| Compound | Symmetry | System | Functional | Remark | Result |
|---|---|---|---|---|---|
| ScCu2GaO4 | P-3m1 | - | PBE | - | calculated band gap 0.87 eV |
| rutile SnO2 | P42/mnm, no. 136 | +1.5% uniaxial deformation along [001] | PBEsol | - | lowest optical phonon at the zone centre (negative if imaginary) 107.3 cm⁻¹ |
| ordered LiTa0.5Nb0.5O3 | R3, no. 146 | +2.4% biaxial strain parallel to (0001) | LAK | doubtful | mean electron mass 1.91 m_e |
| SnSSe | P3m1, no. 156 | ordering with P3m1 symmetry, 20% of pairs unlike | PBE+D3(BJ) | - | volume 23.9 Å³/atom |
| Ag2IBr | P4/mmm | - | PBE | - | volume 27.1 Å³/atom |
| IrCo3 intermetallic | Cmmm, no. 65 | - | RPBE | - | density of states within about 0.2 eV of the Fermi level 1.306 states/eV per atom; mean Fermi velocity 2.928 10⁵ m/s; spin polarisation near the Fermi level -56.66 %; largest spin moment on one atom 1.873 μB |
| MgPbZnS3 (magnesium lead zinc sulfide) | P3m1, no. 156 | - | PBEsol | - | volume 19.4 Å³/atom |
| SnBi4Te7 (tin bismuth telluride) | P-3m1, no. 164 | +1.2% biaxial strain parallel to (0001) | rev-vdW-DF2 | - | energy relative to the unstrained cell 1.842 meV/atom; mean in-plane stress, positive in tension 0.719 GPa |
| Y3Sc2Al2N7 | R3m | -1% biaxial strain in the (0001) plane | PBE | - | calculated smallest direct gap 0.852 eV |
| HfSi2O6 | C2, no. 5 | lattice parameters set to TiSi2O6 values | PBE | doubtful | hole mass (harmonic mean over directions) 2.086 m_e |
| Mg3InAlO6 (magnesium indium aluminum oxide) | R3m, no. 160 | - | r2SCAN | - | mean electron mass 0.44 m_e |
| PbSi5N8 | R-3m, no. 166 | - | r2SCAN | - | lowest optical phonon at the zone centre (negative if imaginary) 127.5 cm⁻¹; mean electronic relative permittivity 5.756 |